zinc-blende GaAs (F-43m), Zr on Ga's site, charge +1, atom: As with 3 Ga at 2.48 Å and 1 Zr at 2.60 Å, 2.6 Å from the defect
functional: r²SCAN
net Bader charge on As in the ground state: -0.91 e
As Bader charge variation ΔQ with respect to the perfect lattice: -0.24 e